* K3TaSe6 [P-42m]: r2SCAN calculated minimum direct band gap 1.40 eV
* CsMgPdF5 [Pnma]: r2SCAN+rVV10 density 4.74 g cm⁻³, energy relative to competing phases 20 meV per atom, cohesive energy 4.23 eV per atom
* AlB3O6 [C2]: diffusion Monte Carlo on cohesion (with LDA's fixed nodes, against r2SCAN) ΔE_coh (DMC − DFT) -0.01 eV per atom
* CaLa2ZrO6 [P21/c]: r2SCAN mean atomic volume 15 Å^3/atom
* Sr2SiSe4 [#14]: HSEsol E_form -1.6 eV per atom
* Al3NiCaSi [#63]: PBE E_form -0.4 eV per atom
* WNb2Ba4O12 [#160]: r2SCAN density 6.78 g cm⁻³, energy relative to competing phases -2 meV per atom, cohesive energy 6.42 eV per atom
* Zn5ClO31N9 [#1]: HSE06 calculated band gap E_g 4.5 eV